DFT results

Task: estimate the r²SCAN+rVV10 result for As2OS2 [P-1].
Answer: shear elastic modulus 15 GPa and tensile modulus 36 GPa